Compound  System  Method  Remark  Defect-induced Ge 2p XPS binding energy shift in the initial-state approximation for the one atom of the higher-valued of 2 types located 4.2 Å from the center of the defect [eV]  Initial-state shift in the 1s binding energy of one oxygen atom caused by the defect centered 4.2 Å away [eV]
GeO2/Ge(001)  Ge dangling bond (backed by three Ge) (charge -1; 1.1 Å into the Ge from the interface; nearest its centre are Ge at 0.0 Å, Ge at 2.5 Å and Ge at 2.6 Å) in a stack  PBEsol on HSE06 geometries  atoms' shifts narrowly missed their lab check; one small model of the interface  -0.14  -0.18